Calculated properties

Task: estimate the PBEsol result for HfW2MoN4 in P-3m1.
Answer: volume 10.3 Å³/atom

Task: estimate the r2SCAN result for NiRu2 in P-3m1.
Answer: volume 12.7 Å³/atom

Q: What does r²SCAN+D3(BJ) give for ZrS2 in No. 186?
A: The volume is 23.0 Å³/atom.

Task: estimate the EAM (force field) result for CoAl in No. 187 (remark: doubtful: it relaxed to a cell whose proportions differ from the given one's by over 8%).
Answer: volume 13.5 Å³/atom